Task: estimate the ωB97M-V//ωB97X-D3(BJ) result for the gas-phase dissociative ionization e⁻ + nHexNH2 → CH3CH2CH2CH2CH2CH2 + NH2⁺ + 2 e⁻ (parent molecule: hexylamine).
Answer: thermochemical threshold energy at 0 K 14.74 eV

Q: What does HSE06 on r²SCAN geometries give for a Ga atom (bonded to 5 O at 1.89 to 2.08 Å) in a-In–Ga–Zn–O with cation ratio In:Ga:Zn = 2:1:2 (defect-free, quenched sample 2) (remark: such values missed their lab check; a learned potential made the glass)?
A: The quadrupole coupling C_Q of ⁷¹Ga is 14.1 MHz.

Task: estimate the LDA result for wurtzite ZnS (stress-free) (remark: not checked against measurements).
Answer: static permittivity perpendicular to c (at fixed strain) 8.48, static permittivity along c (at fixed strain) 8.99, optical permittivity perpendicular to c 6.08 and optical permittivity along c 6.21

Q: What does LDA on r²SCAN+rVV10 geometries give for a free-standing (112) film of 8 cation layers cut from tetragonal (P42/nmc) ZrO2 (indexed on a 3.6 × 3.6 × 5.2 Å cell, bare) (remark: not checked against measurements; it may have no barrier to the lower form; only metastable)?
A: The surface energy (mean of both faces) is 1.80 J/m2, the energy relative to the bulk monoclinic (P21/c) phase is 573.3 meV per cation and the magnitude of the difference between its faces' vacuum levels is 0.02 eV.

Q: What does HSE06 on r²SCAN geometries give for InP (F-43m) with 6.25% of the In atoms replaced by C (1.2×10²¹ cm⁻³) (periodic array of neutral dopants, at the undoped r2SCAN+rVV10 lattice, site symmetry 3m, no spin-orbit coupling) (remark: not checked against measurements; another form is close in energy, and other methods may prefer it)?
A: The shift on doping of the lowest level into which the conduction band edge splits (minority spin) is -0.369 eV, the spectral weight of the lowest level into which the conduction band edge splits (minority spin) is 61 %, the shift on doping of the second-lowest level into which the conduction band edge splits (minority spin) is 0.121 eV, the spectral weight of the second-lowest level into which the conduction band edge splits (minority spin) is 13 %, the shift on doping of the third-lowest level into which the conduction band edge splits (minority spin) is 1.315 eV and the spectral weight of the third-lowest level into which the conduction band edge splits (minority spin) is 11 %.

Q: What does B2GP-PLYP-D3(BJ)//ωB97X-D3(BJ) give for the dissociative attachment process e + FeI(CO)₄ → I⁻ + Fe(CO)₄ in the gas phase (remark: not checked against measurements; a ground state's spin is unsure; spin-contaminated)?
A: The thermochemical threshold energy at 0 K is -0.55 eV.

Q: What does LAK on r²SCAN geometries give for a Zn atom (bonded to 4 O; 2.55 Å from the defect) at an O vacancy holding two H (charge +2; as one H on metal and a hydroxyl; the missing O was bonded to 1 Ga and 2 Zn; nearest metals Ga at 1.8 Å, Zn at 1.9 Å, Zn at 2.9 Å, Ga at 3.3 Å and Zn at 3.4 Å) in a-In–Ga–Zn–O with cation ratio In:Ga:Zn = 1:1:4 (remark: such values missed their lab check; a learned potential made the glass; the sign means little, as η is near 1)?
A: The quadrupole coupling C_Q of ⁶⁷Zn is -17.7 MHz.

Task: estimate the ωB97M-V//ωB97X-D3(BJ) result for the gas-phase dissociative ionization e⁻ + BMe2(NCO) → BMe2⁺ + NCO + 2 e⁻ (remark: not checked against measurements).
Answer: thermochemical threshold energy at 0 K 11.76 eV

Q: What does HSE06 give for tantalum at an interstitial site in 4H-SiC (remark: a lower state may be missing; this method missed its lab check)?
A: The lowest stable charge is -1 e.

Task: estimate the r2SCAN result for an O atom (bonded to 2 In, 1 Ga and 1 Zn; 2.81 Å from the defect) at an O vacancy (charge +2; the missing O was bonded to 1 In, 1 Ga and 1 Zn; nearest metals Zn at 2.0 Å, In at 2.3 Å, Ga at 2.5 Å, Zn at 3.1 Å and In at 3.3 Å) in a-InGaZnO₄ obtained at a quenching rate of 270 K ps⁻¹ (remark: not checked against measurements; a learned potential made the glass; without the cell's charged background, about 0.2 eV higher per unit of positive charge; with the core hole its sign may differ).
Answer: initial-state O 1s binding-energy shift (relative to its element's mean in the defect-free film) 0.55 eV and initial-state O 1s binding-energy shift (relative to the same atom without the defect) 0.29 eV

Task: estimate the rev-vdW-DF2 with spin-orbit coupling result for a vdW heterojunction of 1L SnSe₂ on 1L GaSe with antiparallel AbbA-BaC stacking order (sites lettered from the bottom, anions in capitals, strained to a common lattice) (remark: not checked against measurements).
Answer: valence band maximum relative to the vacuum above (at 0.21 of the way from Γ to K) -5.896 eV, share of the valence band maximum on layer 1 from the bottom 78 %, share of the valence band maximum on layer 2 from the bottom 22 %, conduction band minimum relative to the vacuum above (at M) -5.449 eV, share of the conduction band minimum on layer 1 from the bottom 4 % and share of the conduction band minimum on layer 2 from the bottom 96 %

Q: What does r²SCAN with HSE06 band edges give for argon at an interstitial site in ferroelectric orthorhombic HfO₂ (remark: the carriers may be the host's own; a lower state may be missing; a charge may not be stable; the host's gap may be too narrow; the carriers probably lie mostly on the host's atoms)?
A: The transition level above valence band (0/-1) is 4.99 eV, the transition level below conduction band (0/-1) is 1.10 eV, the transition level above valence band (-1/-2) is 5.02 eV and the transition level below conduction band (-1/-2) is 1.06 eV.

Q: What does ωB97M-V/SMD//B3LYP-D4 give for the third transition state in the aqueous cleavage of the Hf-N bond of Hf(NH2)3-NHHf(NH2)3 (a cluster model of a nitrogen-rich nitride of Hf) by H2O2 (keeping its O-O bond) (3 further explicit waters, etchant at 1 mol/L, a path on which the metal first binds the new group; at this point: Hf-N breaks)?
A: The Hf-N Wiberg bond order (bond to the leaving group) is 0.08, the intrinsic atomic orbital charge on the central Hf is 1.60 e and the intrinsic atomic orbital charge on the leaving N is -0.99 e.

Task: estimate the r2SCAN result for Sb substituting for Si at the coincidence interface of tetragonal MoSi2(110) with Si-terminated 3C-SiC(111) (substituting on the most compressed Si site, one solute atom per 0.71 nm², matched at 4:9 surface cells, rotated by 0.1°, SiC strained by -2% and -2.3%) (remark: not checked against measurements; an idealized interface, with no sites tried inside the SiC).
Answer: segregation energy from a substitutional site in bulk MoSi2 (negative if bound) -0.13 eV

Task: estimate the scalar-relativistic PBE0 result for a free pair of neutral fluorine and gallium atoms (lowest electronic state found, head-on collision, by centre-of-mass energy) (remark: not checked against measurements).
Answer: distance of closest approach (at 1 eV) 1.298 Å, distance of closest approach (at 3 eV) 1.259 Å, distance of closest approach (at 10 eV) 1.166 Å, distance of closest approach (at 30 eV) 1.025 Å, distance of closest approach (at 100 eV) 0.821 Å and distance of closest approach (at 300 eV) 0.604 Å

Task: estimate the r²SCAN+rVV10 result for a free-standing (11-20) film of 11 cation layers cut from wurtzite (P63mc) ZnO (bare) (remark: not checked against measurements).
Answer: surface energy (mean of both faces) 1.35 J/m2, energy relative to the bulk wurtzite (P63mc) phase 222.9 meV per cation and magnitude of the difference between its faces' vacuum levels 0.00 eV